DFT results

MgCuSiO4 (space group Imma) by DFT (PBEsol) → DOS near E_F (about ±0.4 eV) 0.413 states/eV per atom, near-E_F spin polarization -68.55 %, maximum site-projected spin moment 0.582 μB
Ni2Hf3Ge4 (space group C2/m, No. 12) by r2SCAN+rVV10 → formation enthalpy -0.60 eV atom⁻¹
ReLi2Br6 (space group P-31m, No. 162), freestanding sheet, 1L by r2SCAN+rVV10 (remark: not the ground state) → maximum site-projected spin moment 2.208 μB
NbZr3Se8 (space group R-3m, No. 166), freestanding sheet, 1L by TM (remark: doubtful: it includes the strain energy of another functional's geometry) → formation enthalpy -1.19 eV atom⁻¹